Calculated properties

Crystal; System; Method; Remark; Result
unsupported 6-cation-layer (100) slab cleaved from ferroelectric o-HfO2 (Pca21); polar axis c, 1×2 cell, bare, doped with 1 Al for Hf and 1 F for O per 51 Å² cell, dopants in the second cation layer; PBEsol on r2SCAN+rVV10 geometries; "not checked against measurements; includes a lasting rearrangement of the host"; "solution energy per aluminium atom from corundum and HF, releasing monoclinic HfO2 and H2O -0.656 eV per Al; E_vac offset change vs. undoped film (dopant-side face − far face) 0.35 eV"
hydroxylated monoclinic ZrO2(001), with 7.5 bridging OH per nm², after replacing 1.9 OH per nm² by F; 1.07 nm² cell; HSE06//r2SCAN+rVV10; -; "valence band maximum of the slab's upper half relative to vacuum -8.17 eV; CBM of the slab's upper half vs. vacuum -2.64 eV"
a-In–Ga–Zn–O with cation ratio In:Ga:Zn = 3:2:1; "In atom (bonded to 6 O; to 5 O without the defect; 2.60 Å from the defect) at interstitial H (charge +1; as a hydroxyl; nearest metals In at 2.6 Å, In at 2.7 Å, In at 2.7 Å, Ga at 2.8 Å and In at 3.0 Å)"; DFT (r2SCAN); "such values missed their lab check, which had only other elements; a learned potential made the glass"; "C_Q(¹¹⁵In) -262 MHz; asymmetry parameter η of the electric field gradient tensor 0.27"
the reaction Ru(Me-amd)2(CO)2* → Ru(CH3NC(CH3)NCH2)(Me-amd)(CO)2* + H* on Ru(0001) precovered with 1.9 Me-amd per nm²; 1.59 nm² cell, Me-amd: N,N'-dimethylacetamidinate; RPBE//rev-vdW-DF2; the reactant is unbound in this method, so this means little; reaction barrier measured from the adsorbed reactant 0.49 eV